With rev-vdW-DF2, we obtain for RuHCl3* + H* → RuCl3* + H2* on RuAl(110) (Al/Ru termination) (remark: this method missed its lab check; the path's real top is probably higher; probably too high; only an estimate, as no saddle converged) an energy barrier measured from the isolated adsorbed reactants of 0.89 eV.

Calculations on a C atom (in C7H9; bonded to H and 2 C; C-C 1.39 to 1.40 Å) of the adsorbed product of the step Ru(EtCp)2 → Ru(EtCp)* + EtCp* on Ir(111), with a quarter layer of O in fcc hollows (2×2) (coverage 0.98 per nm²) with r2SCAN on r2SCAN+rVV10 geometries (remark: the product may have lower forms) yield an atoms-in-molecules (AIM) charge on C in the ground state of 0.08 e, an atoms-in-molecules (AIM) charge on C with the core vacancy present and its charge counted of -1.25 e and a ΔN_Bader of the adsorbate (core-hole state minus ground state, overestimates charge transfer) of 0.84.

With LAK on r2SCAN+rVV10 geometries, we obtain for F-doped 2H-MoTe2 (P63/mmc) with 2.08% of Te sites substituted (5.4×10²⁰ cm⁻³) (bulk layered material, dopants in the neutral charge state, periodically repeated, pristine-host r2SCAN+rVV10 cell, Cs (m) point symmetry at the dopant site, without SOC) (remark: not checked against measurements) a theoretical E_g (undoped host) of 0.941 eV.

Calculations on an N atom (in a molecule with no bond to the surface; bonded to 2 C and Ta; N-C 1.45 Å, N-Ta 1.98 Å) of intact adsorbed Ta(NMe2)5 on hydroxylated α-Al2O3(0001) (15.3 bridging OH/nm²) (adsorbate coverage of 0.73 per nm²) with r2SCAN ΔSCF on r2SCAN+rVV10 geometries (remark: its lab check passed, but had no case like this) yield a binding energy E_b of the nitrogen 1s level with respect to the vacuum level of the surface without adsorbates (calibrated to one measured line) of 402.74 eV.

Calculations on Pmc21 MgZnO2 doped with 1.3×10^21 cm^-3 Hf on Mg sites (6.25% substitution) (ordered alloy, periodically repeated neutral dopants, lattice constants fixed at the undoped r2SCAN values, no SOC) with HSE06 on r2SCAN geometries (remark: this method missed its lab check) yield a theoretical change in E_g on adding as many electrons to the undoped host in jellium of -0.300 eV, a blue shift of the absorption edge of the undoped host at the same electron concentration in jellium of 1.419 eV, an optical mass of the pristine host at the same free-electron density with compensating jellium of 0.548 mₑ and a bare free-carrier plasmon energy of the impurity-free host with the same number of added electrons in jellium of 2.58 eV.

With rev-vdW-DF2 on r2SCAN+rVV10 geometries, we obtain for one N2 molecule in amorphous SiOₓ with x = 1.5 (modelled as Si44O66) (remark: not checked against measurements; the glass is a bond-switching model; in some cells the top is approximate, as no saddle converged, or a lower site may be missing) a median diffusion barrier over 5 cells (highest point on the lowest-barrier path through the glass, relative to the lowest-energy site) of 1.27 eV.

Calculations on GaAlAs2 (P-4m2) containing 1.4×10²¹ Zn atoms/cm³ in place of 12.5% of the Al atoms (ordered alloy, periodically repeated neutral dopants, lattice constants fixed at the undoped r2SCAN values, no SOC) with LAK on r2SCAN geometries (remark: not checked against measurements) yield a ΔE_V on doping (host-core aligned) of 0.177 eV, a valence-band-edge spectral weight after doping of 93 %, a Zn character at the top of the valence band of 4.1 %, a CBM shift upon doping, with host-core alignment of 0.077 eV, an unfolded weight at the conduction band edge E_c of 99 % and a zinc character of the conduction band edge of 0.6 %.

Calculations on HBr on GaAs(110) where each outermost Ga holds one OH and each outermost As holds one H (non-dissociative adsorption, θ = 0.74 nm⁻²) with RPBE-D3//r2SCAN+rVV10 (remark: not checked against measurements; the surface is metastable, as it has a lower form; at best metastable, as a reacted form is lower in r2SCAN+rVV10) yield an adsorption energy, negative when adsorption is favourable of -0.26 eV.

Calculations on Rh on Ge's site in Ge4Se3S (space group P-1) (an ordered alloy, on the 2i site with 1 S + 2 Se neighbours at a mean 2.53 Å) with DD-RSH-CAM yield a distance between Rh and its nearest neighbor S in the +1 charge state of 2.39 Å, an off-center displacement of Rh (charge state +1) of 0.92 Å, a distance between Rh and its nearest neighbor S in the 0 charge state of 2.47 Å, an off-center displacement of Rh (charge state 0) of 0.87 Å, a distance between Rh and its nearest neighbor Se in the -1 charge state of 2.59 Å and an off-center displacement of Rh (charge state -1) of 0.89 Å.

With HSE06 on r2SCAN geometries, we obtain for a Ga atom (bonded to 4 O at 1.82 to 1.89 Å) (the lower in coupling of 2 such) in amorphous indium gallium zinc oxide with an atomic ratio of In:Ga:Zn = 3:2:1 (non-defective cell, melt-quench realization 7) (remark: such values missed their lab check; a learned potential made the glass) a ⁷¹Ga NMR quadrupolar coupling parameter C_Q of 14.6 MHz.

With HSE06-D3(BJ)//r2SCAN+rVV10, we obtain for the etch step (*Ge)GeF3 + *Ge-F → *Ge + *Ge + GeF4(g) (GeF4 leaving, with a neighbour's F; once the site has reacted with 2 F2) on Ge(110), with one F on each top Ge atom (1.36 nm² cell) (remark: r2SCAN+rVV10 missed its lab check on desorption; a better way to the gas may need less; may include the relief of strain in an etched pit; other bonds change too) an E_des of the gaseous product of -0.17 eV.

With HSE06 ΔSCF on r2SCAN geometries, we obtain for carbon replacing oxygen neighboring lithium replacing gallium in β-gallium oxide (space group C2/m, #12) (charge +2, on the O site with 3 Ga at 1.84 to 1.94 Å, the O site with 4 Ga at 1.87 to 2.07 Å and the Ga site with 6 O at 1.94 to 2.08 Å, atom: Li with 4 O at 1.81 to 2.25 Å and 1 C at 2.39 Å, part of the defect) (remark: such values missed their lab check, which had only other elements) a Li 1s BE shift referenced to the lithium-on-gallium defect with charge -2 of 2.12 eV.